- tetragonal Ho$_5$CuS$_4$ (I4/m, No. 87), temperature: 300, mass of: S, mass: 126.0: Boltzmann equation in the hybrid HSE06, with S's mass set to 126 mean width of the phonons, as a share of their frequency, at 300 K by the Boltzmann equation in HSE06, with one element's mass changed 0.48 %, share of the lattice thermal conductivity that is tunnelling between modes at 300 K by the Boltzmann equation in HSE06, with one element's mass changed 1.11 %, share of the heat-carrying phonons' scattering that is by four-phonon collisions at 300 K by the Boltzmann equation in HSE06, with one element's mass changed 9.9 %, free path beyond which half of the heat is carried at 300 K by the Boltzmann equation in HSE06, with one element's mass changed 45.7 nm
- hexagonal Sc$_3$GeN$_2$ (P6$_3$/mmc, No. 194): PBEsol logarithmic mean energy of the phonons that couple 15.2 meV, product of λ and the phonons' mean square energy 215 meV²
- NaCl-type PaAs: r2SCAN shear modulus 64 GPa, Young's modulus 163 GPa
- monoclinic HgTeSe$_2$ (P2$_1$, No. 4), (0 1 0) slab: r2SCAN+rVV10 (remark: may be polar) surface energy 0.34 J/m²
- Y4Pt3Ga (Pm), spin-orbit: if heavy: Eliashberg theory (on r2SCAN's linear response, with PBEsol's spin-orbit correction) coherence length without defects in r2SCAN, with any correction for spin-orbit coupling 592 nm, product of λ and the phonons' mean square energy in r2SCAN, with any correction for spin-orbit coupling 80 meV²
- orthorhombic La$_2$PtGa (Amm2, No. 38): r2SCAN volume 26.5 Å³ per atom
- tetragonal Cu$_2$MgSnTe$_4$ (I-42m, No. 121), temperature: 600, carriers: holes, doping: 19: AMSET, without screening, in r2SCAN with spin-orbit coupling mobility of holes at 600 K by AMSET 84 cm²/(V s), Seebeck coefficient with 10¹⁹ holes per cm³ at 600 K by AMSET 294 μV/K, peak power factor with holes at 600 K by AMSET 26.8 μW/(cm K²)
- triclinic silver dimolybdate (P-1, No. 2): r2SCAN bulk modulus 35 GPa
- tetragonal ordered BeSn$_{0.5}$Ge$_{0.5}$P$_2$ (I-4, No. 82): r2SCANh (remark: without LO-TO splitting) highest zone-center phonon frequency 599 cm⁻¹
- Ca3Fe3SbSi2O14 (P321): r2SCAN+U+rVV10 (remark: the magnetic order is undecided) net magnetic moment 0.22 μB per atom
- monoclinic Ca$_4$Ni$_3$C$_5$ (C2/m, No. 12): r2SCAN ratio of the second-greatest to the greatest of the three principal plasma energies 0.74, share of sunlight that a flat surface absorbs 62 %, transmittance of daylight through a film 200 nm thick 0.00 %, plasmonic quality −ε1/ε2 at 555 nm 0.00, reflectance at 555 nm 35 %, contrast of the reflectance between polarisations at 555 nm 20 points
- tetragonal K$_2$MgSnTe$_4$ (I-42m, No. 121): r2SCAN+rVV10 volume 33.7 Å³ per atom
- cubic La$_3$ScO (Pm-3m, No. 221): r2SCAN+rVV10 theoretical band gap 0.00 eV
- cubic ordered Cd$_{0.25}$Zn$_{0.75}$S (P-43m, No. 215), (3 1 0) slab: r2SCAN+rVV10 surface energy 0.87 J/m²
- hexagonal Ba$_4$Nb$_2$O$_9$ (P6$_3$/m, No. 176): HSE06 theoretical band gap 5.22 eV
- Cu2As (P4/nmm): r2SCAN+rVV10 density 8.11 g/cm³, energy above competing phases 3 meV/atom, cohesive energy 3.77 eV/atom, states at Fermi level 0.31 per eV per atom
- monoclinic Sm$_2$Ho$_3$Si$_4$ (P2$_1$/c, No. 14): r2SCAN, with independent particles film's extinction coefficient k at 365 nm 2.08, film's refractive index n at 365 nm 2.61
- cubic LiRh$_2$Sb (Fm-3m, No. 225): r2SCAN+rVV10, for the best-conducting or the mean polarisation (remark: above a zero of ε1 at 1.29 eV that is too damped to count) energy of the lowest plasmon for the best-conducting or the mean polarisation 19.10 eV
- cubic Co$_2$MnAl (Fm-3m, No. 225): r2SCAN width of the hyperbolic range of photon energy 0.00 eV, chroma C* 8, lightness L* 74, redness a* 0.00, yellowness b* -8, least plasma energy over polarisations 2.31 eV
- monoclinic ZrSi$_2$O$_6$ (C2/c, No. 15), wavelength: 248, thickness: 2000, diameter: 50, bias: 3, gap: HSE06, bands: semilocal, hole mobility: 70: a photodiode's simulation (drift-diffusion from r2SCAN and HSE06, with an input set by hand) (remark: with an input set by hand) quantum efficiency at 248 nm 0.00 %, bandwidth-efficiency product 0.00 GHz
- tetragonal Ti$_2$VO$_6$ (P4$_2$/mnm, No. 136): r2SCAN+U formation energy -3.00 eV per atom
- rhombohedral Ba$_3$Nb$_2$O$_8$ (R-3, No. 148): r2SCAN density 5.31 g/cm³, energy above competing phases 24 meV/atom, cohesive energy 6.37 eV/atom
- CaIn2Sb2 (P63/mmc), (20-21) surface: r2SCAN+rVV10 surface energy 0.70 J/m²
- hexagonal Y$_2$MgN (P6$_3$/mmc, No. 194): r2SCAN volume 22.1 Å³ per atom